Calculated properties

Calculations on a Ni atom occupying an Y lattice site (Ni_{Y}) in bixbyite yttria (Y site, CN = 6 (O), d_avg = 2.28 Å, M = 0 μB (q = +1), 1 μB (q = 0)) with DD-r2SCAN (remark: the host also self-traps holes; such barriers missed their lab check, and real ones can be far lower) yield a Marcus-theory energy barrier to hole capture, initial charge 0 of 0.02 eV. Calculations on the Ge-Te pair (Ge_{Si}–Te_{Si}) in diamond cubic silicon (net magnetization 0 μB (q = +2), 1 μB (q = +1)) with r2SCAN (remark: such barriers missed their lab check, and real ones can be far lower) yield a Marcus barrier for conduction-band electron capture by the +2 charge state of 1.21 eV, a classical hole-capture energy barrier from the crossing of the configuration-coordinate curves, initial charge +1 of 1.20 eV and a Marcus-theory energy barrier to hole capture, initial charge +1 of 1.64 eV.